Simulation summary

amorphous SiO2 with 4.1 OH per 100 Å² of surface, reaction O-H* + Ru(tmm)(CO)3 → O-Ru(CO)3(tmm·H)* (Ru(tmm)(CO)3 = tricarbonyl(trimethylenemethane)ruthenium), simulation cell cross-section 1.45 nm² | HSE06-D3(BJ)//r2SCAN+rVV10 (remark: r2SCAN+rVV10 missed its lab check on barriers; one patch of a glass that a learned potential made; the reference surface relaxed to a lower form; the slab has a lower form) | activation energy E_a referenced to the adsorbed state 1.05 eV | transition-state energy relative to the separated reactants 0.12 eV
Si(111) with one F on each top Si atom, etch step ClF(g) → Cl (on the site's own Si) + F (on the site's own Si), with the surface's Si-Si (the named bond) and Si-F parted (the first reaction of ClF near the Si-Si back bond of (*Si)3SiF), 1.15 nm^2 surface supercell | r2SCAN+rVV10 (remark: this method missed its lab check on barriers; another bond may react more easily) | activation energy E_a, referenced to the adsorbed state 0.47 eV | transition-state energy relative to the separated reactants 0.29 eV | barrier height for the reverse reaction 4.30 eV | largest cumulative energy rise between any state and a later one on the reaction pathway 0.47 eV
HfO2 (amorphous, 6.7 surface F per nm²), reaction MoF6 → MoF5* + F* (with one of the surface's O pulled off it and onto the Mo in the product's settled form), simulation cell cross-section 1.19 nm² | rev-vdW-DF2//r2SCAN+rVV10 (remark: r2SCAN+rVV10 missed its lab check on barriers; includes a rearrangement of the surface; one patch of a glass that a learned potential made; the slab has a lower form) | activation energy E_a referenced to the adsorbed state 0.05 eV
bare TiN(100), reaction Ta(NMe2)5 → Ta(NMe2)4* + NMe2* (Ta(NMe2)5 = pentakis(dimethylamido)tantalum), 1.16 nm² cell | optB88-vdW//r2SCAN+rVV10 (remark: r2SCAN+rVV10 missed its lab check on barriers; crowded by its periodic images) | activation energy E_a referenced to the adsorbed state 1.14 eV | transition-state energy relative to the separated reactants -0.65 eV